SiWO5 [#15], Sb-on-Si substitution, 1 out of 4
functional: SCAN+rVV10
computed largest gap near EF: 2.210 eV
computed highest occupied to lowest unoccupied eigenvalue gap: 0.326 eV

CdZn2Te3 (010) [#44], 6.6 Å thick film
functional: HISS
computed band gap: 2.53 eV